DFT results

formula; space group; case; functional; remark; result
ordered Ba0.5Sr0.5PtPb3; Amm2, #38; -; DFT-PBEsol; -; electronic density of states near the Fermi level (within about 0.4 eV) 0.389 states/eV per atom
Cu17In2; R-3m, #166; Pb_In defect, on 1 of 4 sublattice sites; vdW-DF3-opt2; doubtful: it includes the strain energy of another functional's geometry; substitution energy E_sub 0.42 eV